Calculated properties

| Compound | Space group | Case | Functional | Remark | Result |
|---|---|---|---|---|---|
| underdense amorphous InGaZnO₄ of density 5.24 g/cm³ | - | O atom (bonded to 2 In, 1 Ga and 1 Zn; 3.58 Å from the defect) at an O vacancy holding two H (charge 0; as two H on metals; the missing O was bonded to 2 Ga and 2 Zn; nearest metals Ga at 1.8 Å, Zn at 2.1 Å, Ga at 2.7 Å, Zn at 2.7 Å and Zn at 3.6 Å) | LAK on r²SCAN geometries | such values missed their lab check; a learned potential made the glass; includes a lasting rearrangement of the glass | C_Q (e²qQ/h) of ¹⁷O 2.56 MHz |
| an antiparallel bilayer of SnSe2 in AbC AcB stacking | - | at -2% biaxial strain, sites lettered from the bottom, anions in capitals | optB86b-vdW | not checked against measurements | potential step ΔV (upper minus lower vacuum) 23.9 mV; rigid-layer shear mode frequency 17.1 1/cm; wavenumber of the rigid-layer breathing mode 26.6 1/cm; V_top − V_bottom (mean electrostatic potential at each layer's atoms) 28.9 mV |
| CuAl | C2/m | randomly placed Cu atoms on Al sites, 12.0 per 100 lattice sites, or 24% of the Al sites | GGA-PBEsol | a cell changed shape, which a film might not allow | N(EF) 0.26 states/(eV atom) |
| hcp Ru asymmetric 64° GB (8 9̄ 1 12)/(3 2 5̄ 1̄8) with interstitial C | - | site 44 of 106, sorted from most to least stable with an ML potential, 0.8 solute atoms nm⁻² | r²SCAN | - | minimum C–Ru separation 1.97 Å; Bader charge of the C solute -0.81 e; V_Voronoi(C solute) 9.3 Å³ |
| amorphous multicomponent oxide with In, Ga and Zn cations in a mole ratio of 1:3:2 | - | O atom (bonded to 2 Ga and 1 Zn; 2.93 Å from the defect) at interstitial H (charge -1; as H on metal; nearest metals Ga at 1.6 Å, Ga at 2.5 Å, Zn at 2.8 Å, Zn at 2.9 Å and Zn at 3.4 Å) | r²SCAN | not checked against measurements; a learned potential made the glass; usually not the lowest form at this charge; includes a lasting rearrangement of the glass; without the cell's charged background, about 0.2 eV higher per unit of positive charge; with the core hole its sign may differ | initial-state O 1s core-level binding energy shift relative to the O average in the defect-free film 0.19 eV; initial-state O 1s core-level binding energy shift relative to the same atom in the defect-free structure -0.02 eV |
| amorphous HfF4 | - | reaction Hf(CH3)4* → Hf vacancy + Hf(CH3)4(g) at a top Hf atom (originally bonded to 6 F), 1.39 nm² cell | r²SCAN+rVV10 | not checked against measurements; one site of one small amorphous model | energy to desorb the etch product 1.89 eV |
| a free-standing (101) film of 6 cation layers cut from tetragonal (P42/nmc) HfO2 | - | indexed on a 3.6 × 3.6 × 5.2 Å cell, bare, doped with 1 Y for Hf and 1 interstitial H per 45 Å² cell, dopants in the outermost cation layer | r²SCAN+rVV10 | not checked against measurements; the doped film is only metastable | solution energy (taking up bixbyite Y2O3 and H2O and giving off monoclinic HfO2) -2.067 eV per Y; doping-induced change in the vacuum level difference (dopant-side surface minus opposite surface) -1.47 eV |
| cubic Y₂O₃ | Ia3̄, cubic | substitutional Cu impurity at the Y site (Cu_Y), lattice site of multiplicity 8 and Wyckoff letter a, bonded to 6 O, bond lengths averaging 2.28 Å | HSE06 | - | minimum Cu–O interatomic distance in charge state -1 2.12 Å; off-center displacement of Cu (charge state -1) 0.00 Å; minimum Cu–O interatomic distance in charge state -2 1.88 Å; off-center displacement of Cu (charge state -2) 1.12 Å |
| gas-phase ligand exchange Rh(C2H4)2(acac) + AlH3 → RhH(C2H4)2 + AlH2(acac) | - | acac: acetylacetonate | ωB97X-D3(BJ) | - | Rh–O bond distance (reacting bond, first reactant) 2.05 Å; Rh–O Mayer bond order in the first reactant (reacting bond) 0.72; q(Rh) (Hirshfeld, reactant 1) 0.36 e; Al–H bond length (reacting bond, second reactant) 1.59 Å; Mayer bond order (MBO) of the reactive Al–H bond in the second reactant 0.95; Hirshfeld charge of the aluminum atom in the second reactant 0.49 e |
| near-interfacial O_i defect in an a-Al₂O₃/a-InGaZn₄O₇ stack | - | 2.5 Å inside a-InGaZn₄O₇ from interface 2, In coordination number 3 (q = 0) and 3 (q = -2) | HISS | one site in one model; a metastable level in HSE06; includes a wider rearrangement of the stack; not converged with the cell's size; the same calculation in HSE06 missed its lab check | (-1/-2) charge transition level above the VBM of amorphous InGaZn₄O₇ 1.91 eV |
| gas-phase reaction InH2(CF3) → InH(CF3) + H | - | - | a collision-limit estimate on ωB97M-V//PBE0-D3(BJ) | not checked against measurements | maximum possible log10 k∞ at 200 °C, k∞ in s⁻¹ -16.7; maximum possible log10 k∞ at 300 °C, k∞ in s⁻¹ -11.0; maximum possible log10 k∞ at 400 °C, k∞ in s⁻¹ -6.9 |
| (111)-oriented Si with 100% of its top-layer atoms carrying one OH apiece | - | etch step (*Si)3Si(OH) + HBr(g) → (*Si)3SiBr + H2O(g) (HBr replacing OH), 1.15 nm² surface cell | RPBE//r²SCAN+rVV10 | r2SCAN+rVV10 missed its lab check on barriers; a higher saddle may lie on the way; the saddle covers only a later part of the step; the saddle covers only part of the step | E(TS) − E(adsorbed products) 0.55 eV |
| vacant O site near the interface of SiO₂ on the (001) surface of Si₀.₇₅Ge₀.₂₅ strained to Si | - | distance to interface 1 = 2.7 Å, in a-SiO₂, Si coordination number 2 | HSE06 | one site in one model; not converged with the cell's size; this method missed its lab check | spacing of the (q/q−1) and (q+1/q) charge transition levels, U_eff = ε(q/q−1) − ε(q+1/q), at q = +1 -2.31 eV |
| alpha-cristobalite SiO₂ (101) surface carrying 4.9 × 10¹⁴ single silanols/cm² | - | band of the C-C stretch of CH bonded to two C (mixed with the bend of CH bonded to two C; the 2nd highest in wavenumber of 4 such; one mode per cell) at the reacting site after the step O-H* + SiPh(OMe)3 → O-SiPh(OMe)2* + MeOH, cell area 1.6 nm² | r²SCAN+rVV10 | not checked against measurements; the product may have lower forms | integrated IR absorption intensity per cell, polarised along the surface normal 0.4 km/mol |
| bare TiN(100) slab | - | inhibitor layer of methanesulfonic acid (bound by MeSO3H → CH3SO3* + ½ H2), 1.78 nm² supercell | RPBE//r²SCAN+rVV10 | r2SCAN+rVV10 missed its lab check on layers' densities and losses | differential reaction energy per molecule between coverages of 1.7 and 2.2 nm⁻² -1.70 eV; differential reaction energy per molecule between coverages of 2.2 and 3.4 nm⁻² -1.21 eV; differential reaction energy per molecule between coverages of 3.4 and 3.9 nm⁻² -0.87 eV; differential reaction energy per molecule between coverages of 3.9 and 4.5 nm⁻² -0.72 eV; differential reaction energy per molecule between coverages of 4.5 and 5 nm⁻² -0.06 eV; differential reaction energy per molecule between coverages of 5 and 5.6 nm⁻² -0.28 eV |
| an N dangling bond (backed by two Si) with added H near the interface of Si2N2O on Si(001) | - | 0.4 Å into the amorphous Si2N2O from interface 1 | HSE06 | one site in one model; its depth differs with its charge | total spin magnetic moment (q = +2) 0.00 Bohr magnetons |
| MgO | - | substitutional B impurity at the Mg site (B_Mg), charge 0, spin 1/2, about C3v symmetry, nucleus: O with 1 B at 1.53 Å and 5 Mg at 2.09 to 2.38 Å, 1.53 Å from the atom with the most spin, mean of 3 alike | DD-PBE0 on HSE06 geometries | - | isotropic hyperfine parameter a for ¹⁷O -59.8 MHz; oxygen-17 anisotropic hyperfine constant b, defined by A∥ = a + 2b -6.27 MHz; quadrupolar coupling constant χ of oxygen-17 -4.32 MHz; atomic spin population (Voronoi partitioning) 0.044 electrons |
| Pd₂Si | P6̄2m, hexagonal | V_Pd–V_Si complex | r²SCAN + transition-state theory with r²SCAN vibrations | this method missed its lab check on diffusion in compounds; the vibrations may not be converged with the k-points; a lower path may exist; may depend on the cell's size; the crystal distorts easily, so it may depend on the cell; may be far off, as the crystal is nearly unstable; an unusually small prefactor, for which the harmonic approximation is untested | base-10 logarithm of the c-axis defect diffusivity in cm²/s at 300 °C -8.5 |
| the gas-phase ligand exchange RuCl2(CO)3 + BH3 → RuHCl(CO)3 + BH2Cl | - | - | PW6B95-D3(BJ)//ωB97X-D3(BJ) | not checked against measurements | enthalpy change of the reaction at 298 K -85.6 kJ/mol |
| gaseous InF2 | - | name: indium difluoride | ωB97X-D3(BJ) | - | harm. freq. (mode 1/3, ascending) 132 1/cm; harm. freq. (mode 2/3, ascending) 564 1/cm; harm. freq. (mode 3/3, ascending) 580 1/cm |
| PtAl₂ | Fm3̄m, cubic | exchange of a host Pt atom with a neighboring Pt vacancy, jump vector (0, 0.5, 0.5) in fractional coordinates, jump length 4.18 Å | PBEsol + a wind-force scattering model | the same calculation in r2SCAN missed its lab check; its sign is often wrong in transition metals; the jump passes through an intermediate minimum | wind effective valence times resistivity, K, with the current parallel to the atomic jump (negative sign for a wind force along the electron flow) -329 μΩ·cm |
| Mo(110), with half a layer of O in threefold hollows (2×1) | - | surface Mo atom (bonded to 2 O and 10 Mo, and to C of the adsorbate; 1.1 Å below the adsorbate-free surface's top heavy atom) beside intact adsorbed RuCpEt(CO)2, coverage 0.89 per nm² | r²SCAN on r²SCAN+rVV10 geometries | - | ground-state Bader charge of Mo 0.68 e; Bader atomic charge q(Mo) in the core-hole final state, hole charge counted 0.22 e |
| clean platinum (111) surface | - | MoO2Br2 adsorbed, 1.07 nm² supercell | transition-state theory on rev-vdW-DF2//r²SCAN+rVV10 | this method missed its lab check on desorption; its electronic state is in doubt; the adsorbed molecule has a nearly broken bond | Arrhenius desorption activation energy of the intact molecule at 250 °C 1.48 eV; log10 k_des (k_des in s⁻¹) for desorption of the intact molecule at 150 °C 0.0; log10 k_des (k_des in s⁻¹) for desorption of the intact molecule at 250 °C 3.4; log10 k_des (k_des in s⁻¹) for desorption of the intact molecule at 350 °C 5.7; log10 k_des (k_des in s⁻¹) for desorption of the intact molecule at 450 °C 7.3 |
| gas-phase reaction e + SiFBr → SiF + Br⁺ + 2e | - | - | PBE0-D3(BJ)//ωB97X-D3(BJ) | not checked against measurements | thermodynamic threshold (T = 0 K) 15.66 eV |